Computed values

Compound  System  Theory  Remark  Result
oxygen vacancy in TiN(001)/m-HfO₂(010)/TiN(001) stack with 3.7 extra O atoms per nm²  4-fold Hf-coordinated site in m-HfO₂, 9.6 Å from the electrode's outermost plane at interface 2, 9.4×10¹³ cm⁻²  LAK  one site in one model; includes a wider rearrangement of the stack; not checked against measurements  formation energy at the electrode's Fermi level (against O2 molecules) 6.68 eV; scavenging energy to move this site's O into the electrode (negative if favourable) (on an inner site of the electrode's N, which is pushed towards the interface or into it) 7.95 eV; scavenging energy to move this site's O into the electrode (negative if favourable) (in a vacancy of N that the electrode already has) 2.49 eV; energy to move this site's O to the nearer interface (negative if favourable) 4.40 eV
N_i defect in a W(001)–orthorhombic Hf₀.₅Zr₀.₅O₂–W(001) heterostructure  1.5 Å from the outermost electrode layer at interface 1, areal density 7.5×10¹³ cm⁻²  DFT-r2SCAN  one site in one model; not checked against measurements  formation energy at the electrode's Fermi level (against N2 molecules) -2.62 eV
interstitial O in a stack of monoclinic HfO2(010) between Mo(110) electrodes with 5.6 more O per nm²  1.3 Å from the electrode's outer plane at interface 1, 9.4×10¹³ per cm²  DFT-HSE06  one site in one model; not checked against measurements  formation energy at the electrode's Fermi level (against O2 molecules) -3.68 eV
Al_Ti in the TiN(001)/m-ZrO₂(010)/TiN(001) stack  in the interfacial atomic layer of the electrode at interface 1, 5 N and 1 O nearest neighbours, areal density 9.2×10¹³ cm⁻²  DFT-r2SCAN  one site in one model; not checked against measurements  formation energy at the electrode's Fermi level (against fcc Al and hcp Ti) 1.47 eV
interstitial H in a stack of amorphous HfO2 and amorphous SiO2 between TiN(001) electrodes with 1.7 more O per nm²  10.9 Å from the electrode's outer plane at interface 1 (with the amorphous HfO2) and 1.4 Å from the boundary between the oxides, in the amorphous HfO2, 8.6×10¹³ per cm²  DFT-r2SCAN  one site in one model; includes a wider rearrangement of the stack; only one void was searched; not checked against measurements  formation energy at the electrode's Fermi level (against H2 molecules) 0.52 eV
an O vacancy in a stack of amorphous SiO2 between Ru(0001) electrodes with 1.1 more O per nm²  8.0 Å from the electrode's outer plane at interface 2, in the amorphous SiO2, at a site bonded to 2 Si, 10.5×10¹³ per cm²  LAK  one site in one model; not checked against measurements  formation energy at the electrode's Fermi level (against O2 molecules) 5.55 eV; scavenging energy to move this site's O into the electrode (negative if favourable) (between the electrode's inner atoms) 6.42 eV; energy to move this site's O to the nearer interface (negative if favourable) 2.68 eV
O interstitial in a metal–insulator–metal stack of amorphous HfO₂ with W(110) electrodes  embedded 3.4 Å in the electrode at interface 1, 8.8×10¹³ cm⁻²  DFT-r2SCAN  one site in one model; includes a wider rearrangement of the stack; not checked against measurements  formation energy at the electrode's Fermi level (against O2 molecules) 0.17 eV
an O vacancy in a stack of amorphous Al2O3 between Mo(110) electrodes  2.5 Å from the electrode's outer plane at interface 2, at a site bonded to 2 Al + 1 Mo, 8.9×10¹³ per cm²  DFT-PBEsol  one site in one model; not checked against measurements  formation energy at the electrode's Fermi level (against O2 molecules) 5.32 eV; scavenging energy to move this site's O into the electrode (negative if favourable) (between the electrode's inner atoms) 4.52 eV; energy to move this site's O to the nearer interface (negative if favourable) 1.50 eV
interstitial O in a stack of amorphous SiO₂ between W(110) electrodes with 1.8 more O per nm²  2.0 Å from the outermost electrode layer at interface 2, areal density 8.8×10¹³ cm⁻²  DFT-HSE06  one site in one model; not checked against measurements  formation energy at the electrode's Fermi level (against O2 molecules) -3.80 eV
Al substituting for N in a stack of amorphous Al₂O₃ sandwiched between TiN(001) electrodes  interface 1, 1.8 Å from the electrode's outermost plane, site bonded to 1 Al and 5 Ti, 8.6×10¹³ /cm²  DFT-r2SCAN  one site in one model; the defect moves or rebonds away from this site; includes a wider rearrangement of the stack; not checked against measurements  formation energy at the electrode's Fermi level (against fcc Al and N2 molecules) 6.07 eV
La on Hf's site in a stack of orthorhombic Hf0.5Zr0.5O2 between TiN(111) electrodes with 5.6 more O per nm²  2.8 Å from the electrode's outer plane at interface 1, at a site bonded to 7 O, 6.3×10¹³ per cm²  LAK  one site in one model; not checked against measurements  formation energy at the electrode's Fermi level (against double hcp La and hcp Hf) -0.42 eV
O_C in a stack of (001)-oriented m-HfO₂ between (001)-oriented TaC electrodes  at a depth of 4.4 Å into the electrode from interface 1, bonded to 6 Ta, 7.5×10¹³ cm⁻²  DFT-PBEsol  one site in one model; not checked against measurements  formation energy at the electrode's Fermi level (against O2 molecules and graphite) -2.52 eV
V_O in a TaN(001)/a-Al₂O₃/TaN(001) stack  interface 1, 1.9 Å from the electrode's outermost plane, site bonded to 2 Al and 1 Ta, 8.0×10¹³ /cm²  DFT-PBEsol  one site in one model; includes a wider rearrangement of the stack; not checked against measurements  formation energy at the electrode's Fermi level (against O2 molecules) 5.35 eV; energy to move this site's O to the nearer interface (negative if favourable) 0.24 eV
N on O's site in a stack of amorphous HfO2 between TaN(001) electrodes with 4.8 more O per nm²  2.1 Å from the electrode's outer plane at interface 1, at a site bonded to 2 Hf + 1 Ta, 8.0×10¹³ per cm²  LAK  one site in one model; includes a wider rearrangement of the stack; not checked against measurements  formation energy at the electrode's Fermi level (against N2 molecules and O2 molecules) 3.09 eV
oxygen vacancy in an O-rich W(110)/a-Al₂O₃/W(110) stack (6.2 additional O per nm²)  in a-Al₂O₃, 9.5 Å from the outermost atomic plane of the electrode at interface 2, coordinated by 3 Al, 8.8×10¹³ cm⁻²  DFT-HSE06  one site in one model; not checked against measurements  formation energy at the electrode's Fermi level (against O2 molecules) 5.84 eV; scavenging energy to move this site's O into the electrode (negative if favourable) (between the electrode's inner atoms) 6.60 eV; energy to move this site's O to the nearer interface (negative if favourable) 1.95 eV
N vacancy in TaN(001)/a-SiO₂/TaN(001) with Δn_O = +4.0 nm⁻²  at interface 1 in the electrode's terminating plane, bound to 5 Ta, defect density 8.0×10¹³ per cm²  DFT-HSE06  one site in one model; not checked against measurements  formation energy at the electrode's Fermi level (against N2 molecules) 2.24 eV
substitutional H on the O site in the Pt(111)/m-HfO₂(010)/Pt(111) metal–insulator–metal stack  interface 1, 1.7 Å from the electrode's outermost plane, site bonded to 2 Hf and 1 Pt, 9.4×10¹³ /cm²  DFT-r2SCAN  one site in one model; not checked against measurements  formation energy at the electrode's Fermi level (against H2 molecules and O2 molecules) 2.28 eV
Cl replacing O in amorphous Al₂O₃ between ruthenium (0001) electrodes  interface 1, 2.0 Å from the electrode's outermost plane, site bonded to 2 Al and 1 Ru, 10.5×10¹³ /cm²  LAK  one site in one model; the defect moves or rebonds away from this site; not checked against measurements  formation energy at the electrode's Fermi level (against Cl2 molecules and O2 molecules) 1.49 eV
F on C's site in a stack of monoclinic HfO2(001) between Ti3AlC(001) electrodes  2.1 Å inside the electrode from interface 1, at a site bonded to 6 Ti, 7.5×10¹³ per cm²  DFT-r2SCAN  one site in one model; includes a wider rearrangement of the stack; far spins add noise; not checked against measurements  formation energy at the electrode's Fermi level (against F2 molecules and graphite) -1.41 eV